Calculated properties

* Sb4Sr3 [#43]: r²SCAN+rVV10 elastic stiffness constant C11 60.2 GPa, elastic stiffness constant C12 23.0 GPa, elastic stiffness constant C13 18.3 GPa, elastic stiffness constant C22 68.1 GPa, elastic stiffness constant C23 18.3 GPa, elastic stiffness constant C33 61.5 GPa